First-principles data

Crystal  Case  Theory  Remark  E_ads (negative for stable adsorption) [eV]
NH2 on dried a-SiO2, free OH density 1.4 × 10¹⁴ cm⁻², with strained, exposed Si  molecular adsorption, coverage 0.69 nm⁻²  ωB97M-V//r2SCAN+rVV10  the same calculation in r2SCAN+rVV10 missed its lab check; one small patch, and a learned potential made the glass; the surface is metastable, as it has a lower form  -1.25
hydroxylated monoclinic HfO2(-111) with 2.3 terminal OH, 2.3 bridging OH and 2.3 H2O per nm², with W(CO)6 adsorbed  molecular adsorption, coverage 0.76 nm⁻²  rev-vdW-DF2//r2SCAN+rVV10  not checked against measurements  -0.49
AlMe3 adsorbed on bare Si(111), with adatoms and rest atoms (2×2)  molecular adsorption, coverage 0.65 nm⁻²  rev-vdW-DF2//r2SCAN+rVV10  the same calculation in r2SCAN+rVV10 missed its lab check; counts from the monomer, though the vapour can be largely dimers; at best metastable, as a reacted form is lower in r2SCAN+rVV10  -1.06